isolated Mn adatom on Ag(100)
functional: r2SCAN+rVV10
adatom–Ag bond length (shortest) at the lowest-barrier diffusion transition state: 2.60 Å
Δz from the clean surface's topmost atom, at the saddle point of the hop with the lowest activation energy: 2.07 Å
atoms-in-molecules (AIM) charge at the saddle point of the minimum-barrier hop: 0.51 e
unsigned Hirshfeld spin moment of the adatom in the transition state for the easiest hop: 5.19 Bohr magnetons